Computed values

Task: estimate the PBEsol result for rhombohedral In2GaAl2As5 (indium gallium aluminum arsenide) (No. 160).
Answer: E_form -0.29 eV per atom

Q: What does PET-OMat-S (machine-learned potential) give for Pt6Li3Pd (Pm)?
A: The E_form is -0.40 eV per atom.

Task: estimate the MACE-MPA-0 (machine-learned potential) result for trigonal Ba2TiNbS6 (barium titanium niobium sulfide) (No. 164).
Answer: E_form -1.56 eV per atom

Q: What does WC give for cubic Zn3HgS4 (zinc mercury sulfide) (No. 215) (remark: doubtful: it includes the strain energy of another functional's geometry)?
A: The E_form is -0.64 eV per atom.

Task: estimate the SevenNet-0 (machine-learned potential) result for orthorhombic SiGeO4 (No. 65).
Answer: E_form -2.13 eV per atom

Task: estimate the PBEsol result for orthorhombic intermetallic Th2Al5Pt (No. 38).
Answer: E_form -0.58 eV per atom

Task: estimate the r2SCAN result for monoclinic Al3PAsSb (No. 8) (remark: doubtful: it includes the strain energy of another functional's geometry).
Answer: E_form -0.51 eV per atom

Q: What does PBE give for W2CoNi (Pmmm)?
A: The E_form is 0.04 eV per atom.